First-principles data

r2SCAN+rVV10 with independent particles and r2SCAN+rVV10's gap, at 2000 nm predicts that KTlTe2 in P-6m2 (gap: own, wavelength: 2000, thickness: 500) has a refractive index at 2000 nm of 2.77 and a birefringence at 2000 nm of 0.787.